Simulation summary

- monoclinic MnFe2O4 [Pm]: derived from the RPA on the spins' coupling (on r2SCAN+U's orbitals) absolute difference in energy between parallel spins and the best other order by the RPA 181 meV per magnetic atom